First-principles data

We ran PBEsol+SOC on AlInSb2 (P-4m2) (under biaxial strain of +2% in the (001) plane, other dimensions fixed) (remark: doubtful: the gap is so narrow that the bands may be crossed or inverted) and found that its computed bandgap energy is 0.0 eV. When SnPt4S3Se7 (P3m1) is calculated with hybrid DFT (HSE06), the computed bandgap energy is 0.6 eV. We ran hybrid DFT (HSE06) on AlAgPtPd (I4/mmm) and found that its computed bandgap energy is 0.0 eV. We ran AM05 on PtRh4 (I4/m) (same cell size and shape as Rh4Ni) and found that its computed bandgap energy is 0.0 eV. When Ti2NbIr9 (P-3m1) is calculated with TPSS, the computed bandgap energy is 0.0 eV. We ran BEEF-vdW on Hg2STe (P3m1) and found that its computed bandgap energy is 0.0 eV. We ran TASK on TiLi2N2 (P-3m1) (+1.2% [1-100] uniaxial strain) and found that its computed bandgap energy is 1.5 eV. When Sr3Ca3GeO8 (C2/m) (-1.5% biaxial strain in the (001) plane) is calculated with DFT (r2SCAN), the computed bandgap energy is 2.4 eV. When AgPtTi4 (Cmmm) is calculated with HISS+SOC, the computed bandgap energy is 0.0 eV. When GeSi2 (C2/m) is calculated with DFT (LDA), the computed bandgap energy is 0.5 eV. We ran hybrid DFT (HSE06) on Rh3Mo2Mg (P4/mmm) and found that its computed bandgap energy is 0.0 eV. We ran HISS on Ba2ZnAl (R3m) and found that its computed bandgap energy is 0.0 eV. In the lab, BiTeBr (P3m1) shows an optical gap of 0.55 eV (light polarised E parallel to c). When BiTeBr (P63mc) is calculated with r2SCAN50, the computed bandgap energy is 3.5 eV. We ran hybrid DFT (HSE06) on Ag5YAs (P4/mmm) and found that its computed bandgap energy is 0.0 eV. We ran hybrid DFT (HSE06) on Sc3AlN4 (Pm-3m) (at 5 GPa) and found that its computed bandgap energy is 1.4 eV. We ran AM05 on La2SrS2F4 (I4/mmm) (biaxially strained by -1% in the (001) plane) and found that its computed bandgap energy is 1.6 eV.